ZnInGeAs3 (space group Cm), Ga on the Zn site (Ga_Zn), 1 out of 6 by optPBE-vdW (remark: doubtful: it includes the strain energy of another functional's geometry) => substitution energy 0.02 eV
Ti2InAl (space group P4/mmm), Mo on the Ti site (Mo_Ti), 1 out of 16 by DFT (PBEsol) => substitution energy 0.71 eV
BaMgLa2O5 (space group Immm), K substituting for Ba, 1 in 5 by HSE06 hybrid DFT (remark: doubtful: the run may have ended in a false, metastable or unconverged electronic or spin state) => substitution energy 4.62 eV
Na10SrSn12 (space group I-43m), K on the Na site (K_Na) (4-fold site), 1 out of 20 by r2SCAN+SOC (remark: doubtful: it includes the strain energy of another functional's geometry) => substitution energy -0.07 eV
Ni2AuInSb (space group P3m1), Bi on the Sb site (Bi_Sb), 1 out of 6 by r2SCAN+SOC => substitution energy 0.96 eV
Ti3AuH3 (space group Pm-3n), Ga on the Au site (Ga_Au), 1 out of 4 by r2SCAN+SOC => substitution energy 0.29 eV
Si5C (space group P-4m2), S on the C site (S_C), 1 out of 8 by r2SCAN meta-GGA => substitution energy -0.30 eV
NiAg11Sn4 (space group Pmm2), Bi on the Sn site (Bi_Sn) (site 1 of 4), 1 out of 8 by MACE-MPA-0 (machine-learned potential) => substitution energy 0.34 eV
NaRhSe2 (space group R-3m), Ni substituting for Rh, 1 in 7 by DFT (PBEsol) => substitution energy 0.74 eV
MgY2 (space group P4/mmm), La on the Y site (La_Y) (13-fold site), 1 out of 16 by optB88-vdW (remark: doubtful: it includes the strain energy of another functional's geometry) => substitution energy -0.03 eV
Ga2Al4As5Sb (space group R3), Zn on the Ga site (Zn_Ga) (next to 4 As), 1 out of 8 by r2SCAN+rVV10 => substitution energy 0.79 eV
ζ′-Au5Sn, Pb on the Au site (Pb_Au) (next to 9 Au and 3 Sn), 1 out of 20 by HSE06 hybrid DFT (remark: doubtful) => substitution energy 0.60 eV